{"compound": "reaction VCl4(g) + SiH3N(CH3)2(g) → V(N(CH3)2)Cl3(g) + SiH3Cl(g) (ligand exchange)", "method": "r2SCAN-D4//ωB97X-D3(BJ)", "remark": "not checked against measurements", "Δ_rH(298 K) [kJ/mol]": -55.2}
{"compound": "Ga-Zn-O in the amorphous phase (Ga:Zn at. ratio 1:5)", "system": "O atom (bonded to 1 Ga and 3 Zn; 3.53 Å from the defect) at an O vacancy with one H 2.3 Å away (charge -1; as H on metal; the missing O was bonded to 1 Ga and 3 Zn; the metals nearest to the vacant site are Zn at 1.3 Å, Ga at 1.5 Å, Zn at 2.0 Å, Zn at 2.4 Å and Zn at 3.5 Å)", "method": "HSE06 on r2SCAN geometries", "remark": "such values missed their lab check; a learned potential made the glass; metals trap two of the electrons, and in HSE06 such forms are almost never as stable as charge +1", "nuclear quadrupole coupling constant C_Q of ¹⁷O [MHz]": 1.96}